Computed values

Within PET-OMat-S (machine-learned potential), Ba2NiCuAs2 (space group P-6m2, #187) is found to have a lowest zone-center optical phonon frequency (negative if imaginary) of 63.44 cm^-1.
SrCaZnGa (space group F-43m, #216) (lattice fixed to that of SrCaMgGa) was studied in DFT (PBEsol) (remark: doubtful), where its Fermi-surface average of vF equals 5.827 10⁵ m/s.
Within rev-vdW-DF2, Hf2ZrN2 (space group C2/m, #12) is found to have an atomic volume of 14.1 Å3/atom.
Ca2PtPd (space group Fm-3m) was studied in HSEsol, where its density of states within about 0.2 eV of the Fermi energy equals 0.224 states/eV per atom and its Fermi-surface average of vF equals 6.921 10⁵ m/s.